DFT results

formula; symmetry; case; functional; remark; result
Na2ZnSi2O6; Fdd2, orthorhombic; -; HSE06; -; "computed largest gap near EF 5.886 eV; computed HOMO-LUMO gap 5.886 eV"
InGa3Al4Se8; P3m1, trigonal; neutral Ga on the Se site (site 5 of 8), 48-atom simulation cell, with respect to the elemental phases; r2SCAN+D4; -; defect formation enthalpy ΔHf 3.22 eV
Ba3Ga2Ge2; Immm, orthorhombic; -; HSE06; -; computed band gap Eg 0.00 eV
BaTlAs(11-20); P3m1, trigonal; t_film = 11.5 Å; r2SCAN; -; surface formation energy 0.47 J m-2
HfNb3O6; R-3, rhombohedral; Lu incorporated on the Hf sublattice, on 1 of 4 sublattice sites; r2SCAN; -; "cell length a 8.203 angstrom; c-axis lattice parameter 14.46 angstrom; ⟨dNN⟩ (dopant site, 6-fold coordination) 2.185 angstrom; per-atom volume change ΔV/V0 0.622 %"
Ga4P3Bi; P-43m; -; HSEsol; -; mean atomic volume 22.2 Å3/atom
GeSiC3; R-3m; -; MS-B86bl; -; computed HOMO-LUMO gap 0.184 eV
Sc2AlSi2; Immm; neutral Si vacancy, 40-atom cell, from the pure elements; HSE06; doubtful: it includes the strain energy of another functional's geometry; defect formation enthalpy ΔHf 1.93 eV